DFT results

MoW3O12 in Pm (-0.8% biaxial strain in the (001) plane) was studied in hybrid DFT (HSE06) (remark: doubtful: two programs disagree under PBEsol), where its longest W–neighbour distance in the first coordination sphere equals 2.178 Å.
K2Mg3GeP4 in C222 was studied in SCAN (remark: doubtful: it includes the strain energy of another functional's geometry), where its ΔEf equals -0.6 eV atom⁻¹.
Within DFT (r2SCAN), copper phosphide (Cu₂P) in Fm3̄m, No. 225 is found to have a DOS within ~0.4 eV of EF of 0.390 states/eV per atom.
strontium thioaluminate in I422, No. 97 was studied in PET-MAD-S 1.6+D3(BJ) (machine-learned potential), where its polycrystalline shear modulus in the Voigt-Reuss-Hill approximation equals 27.84 GPa, its polycrystalline Young's modulus (Hill) equals 68.64 GPa, its stiffness matrix element C11 equals 67.07 GPa, its stiffness matrix element C12 equals 24.87 GPa, its stiffness matrix element C13 equals 20.38 GPa and its stiffness matrix element C33 equals 134.0 GPa.